With DFT-LDA, we obtain for neutral V(Ga) (site 4 of 4) in ScGa₄Al₃N₈ in Cm (supercell size: 32 atoms) a cell spin magnetic moment of 3.002 μB and a largest atomic spin magnetic moment of 0.450 μB. With GGA-PBEsol, we obtain for Ru(Al) (site 1 of 4) in kyanite (Al₂SiO₅) (sublattice concentration 1/8) a cell spin magnetic moment of 1 μB and a largest atomic spin magnetic moment of 0.658 μB.